DFT results

Calculations on BeCN2 (Pnma) with DFT-r2SCAN yield a calculated density of 2.64 g/cm3, an energy above the convex hull of competing phases of 49 meV per atom and a cohesive energy (E_coh) of 5.79 eV atom⁻¹.

Calculations on Ru2IrO6 (Pnnm) with DFT-r2SCAN yield a calculated density of 8.60 g/cm3, a cohesive energy (E_coh) of 5.20 eV atom⁻¹ and a density of states at the Fermi level of 0.343 per eV per atom.